| Compound | Space group | Case | Functional | Result | lab value |
|---|---|---|---|---|---|
| L10 FeNi | P4/mmm | +1% biaxial strain in the (001) plane | rSCAN | net spin moment 1.76 μ_B/atom | unstrained Fe0.5Ni0.5 (alloy, Fm-3m): saturation moment per atom 1.56 μB (single crystal, 300 K, disordered, volume magnetization) |
| CrO (chromium(II) oxide) | P42/mmc, tetragonal | ε_biax = +1.6% in the (001) plane | PBEsol0 | computed energy band gap 3.91 eV | - |
| beta-silicon nitride | - | relaxed from P63 | CHGNet 0.3.0 (machine-learned potential) | energy per atom referenced to the I-43d structure -79.01 meV/atom | - |
| VTaSe4 | P-6m2 | no spin | PBE+D3(BJ) | computed energy band gap 0.00 eV | - |